[PET-OMat-S (machine-learned potential)] CoAuIn3 (space group P3m1), (11-20) surface, 9.0 Å film: surface energy = 0.64 J/m²
[HSE12s] Ta4HfSi3(101) surface (space group I4/mcm, No. 140), 11.3 Å thick (remark: doubtful: it includes the strain energy of another functional's geometry): surface energy = 2.10 J/m²
[PBEsol] GaAlNP (space group P3m1), (11-20) surface, 7.0 Å film: surface energy = 0.45 J/m²
[PET-OMat-S (machine-learned potential)] ZrNb3C2N2 (space group P4/mmm), (110) surface, 8.9 Å film: surface energy = 1.05 J/m²
[PET-MAD-S 1.6 (machine-learned potential)] BaSiF6 (space group Fm-3m), (110) surface, 9.0 Å film: surface energy = 0.54 J/m²
[PBEsol] ZrKF5(001) surface (space group Immm, No. 71), 13.7 Å thick: surface energy = 0.15 J/m²
[HISS] La2Y4Sn3O2 (space group I4/mmm), (101) surface, 4.6 Å film (remark: doubtful: it includes the strain energy of another functional's geometry): surface energy = 0.97 J/m²
[HSE06] RuVNb4(101) surface (space group P4/mmm, No. 123), 9.0 Å thick (remark: doubtful: it includes the strain energy of another functional's geometry): surface energy = 2.76 J/m²
[PBEsol] VZnO3(001) surface (space group P-1, No. 2), 15.0 Å thick: surface energy = 0.48 J/m²
[PET-OMAD-S (machine-learned potential)] Ru4Pt (space group P63/mmc), (10-10) surface, 4.7 Å film: surface energy = 2.69 J/m²
[r2SCAN+SOC] Zn2PdBa(110) surface (space group Cmcm, No. 63), 11.8 Å thick (remark: doubtful: it includes the strain energy of another functional's geometry): surface energy = 0.82 J/m²
[HSE06] Sr4ZnIn (space group P4/mmm), (110) surface, 5.6 Å film (remark: doubtful: it includes the strain energy of another functional's geometry): surface energy = 0.42 J/m²
[r2SCAN] Hg5Se2Te3(100) surface (space group I-4m2, No. 119), 4.5 Å thick: surface energy = 0.13 J/m²
[MACE-MPA-0 (machine-learned potential)] NiPd5(101) surface (space group P4/mmm, No. 123), 5.3 Å thick: surface energy = 1.65 J/m²
[r2SCAN] In3Ti(100) surface (space group I4/mmm, No. 139), 8.3 Å thick: surface energy = 1.08 J/m²
[PBEsol] AuRh2Hf2(101) surface (space group P4/mbm, No. 127), 10.3 Å thick: surface energy = 1.95 J/m²
[r2SCAN] Fe2USi2(100) surface (space group I4/mmm, No. 139), 3.9 Å thick (remark: doubtful): surface energy = 1.91 J/m²
[PBEsol] NiCaCN(100) surface (space group P4/nmm, No. 129), 8.6 Å thick: surface energy = 1.55 J/m²
[PBEsol] NiCoGe(10-10) surface (space group P-62m, No. 189), 11.4 Å thick (remark: doubtful): surface energy = 2.05 J/m²
[r2SCAN] Ni5Mn(010) surface (space group Cmmm, No. 65), 15.7 Å thick (remark: doubtful): surface energy = 2.53 J/m²
[HSE06] AlGa2InO6(11-20) surface (space group R-3, No. 148), 7.8 Å thick: surface energy = 1.23 J/m²
[PBEsol] SnCuPd4(010) surface (space group C2/m, No. 12), 12.9 Å thick: surface energy = 1.70 J/m²
[PET-MAD-S 1.6 (machine-learned potential)] RbAuSe (space group Cmcm), (100) surface, 13.5 Å film: surface energy = 0.21 J/m²
[HSE06] HgCd2Te3(100) surface (space group Pmn21, No. 31), 4.6 Å thick: surface energy = 0.15 J/m²
[r2SCAN] AuTi4C2Sb(11-20) surface (space group P-6m2, No. 187), 4.7 Å thick: surface energy = 1.91 J/m²
[SevenNet-l3i5 (machine-learned potential)] PdTa5(100) surface (space group Cmmm, No. 65), 6.9 Å thick: surface energy = 1.75 J/m²
[PET-OMat-S (machine-learned potential)] In2Ni2Ca(010) surface (space group C2/m, No. 12), 6.0 Å thick: surface energy = 0.93 J/m²
[PET-MAD-S 1.6 (machine-learned potential)] Pb2SSe(010) surface (space group Fmmm, No. 69), 15.0 Å thick: surface energy = 0.25 J/m²
[PET-OMat-S (machine-learned potential)] CsCl-type AlPt(110) surface, 6.5 Å thick: surface energy = 0.95 J/m²
[EAM (force field)] CuNiCo2(11-20) surface (space group P3m1, No. 156), 6.2 Å thick: surface energy = 2.06 J/m²
[r2SCAN] Mg3RuPd2Sn3 (space group P-62m), (10-10) surface, 13.1 Å film: surface energy = 1.10 J/m²
[r2SCAN] Cu8In (space group I4/mmm), (110) surface, 11.0 Å film: surface energy = 1.80 J/m²